First-principles data

According to hybrid DFT (HSE06), a Cu_Zn center in zinc telluride (space group F4̄3m, No. 216) (ground-state structure at each charge state q) (remark: not checked against measurements) has an isotropic principal value of the elastic dipole (positive if it expands the crystal) (charge -1, Fermi level at the valence band top) of -2.4 eV.
At the DFT-PBEsol level, an Agᵢ center in zinc-blende gallium arsenide (in the energetically most favorable arrangement on its migration route) (remark: a rival form or path lies close; the same calculation in r2SCAN missed its lab check) shows an isotropic principal value of the elastic dipole (positive if it expands the crystal) (charge +1, Fermi level at the valence band top) of 7.5 eV.
At the hybrid DFT (HSE06) level, an Au_Zn center in cubic zinc sulfide (ground-state structure at each charge state q) (remark: not checked against measurements) shows an isotropic principal value of the elastic dipole (positive if it expands the crystal) (charge -1, Fermi level at the valence band top) of 2.6 eV.
At the DD-r2SCAN level, Be on In's site in zinc-blende InP (space group F-43m) (in its lowest form at each charge) shows an isotropic principal value of the elastic dipole (positive if it expands the crystal) (charge -1, Fermi level at the valence band top) of -11.0 eV.